Calculations on the reaction Nb-O + HCl → Nb-Cl + H-O of one molecule with one Nb-O bond in amorphous Nb2O5 (at one 1.87 Å bond picked for a low product, with the attacked Nb bonded to 5 O, and the leaving O to 2 Nb at an angle of 111° to the bond, before the molecule comes) with r2SCAN+rVV10 (remark: a learned potential made the glass) yield a Bader effective charge of the Nb being attacked of 2.81 e and a Bader effective charge of the departing O atom of -1.10 e.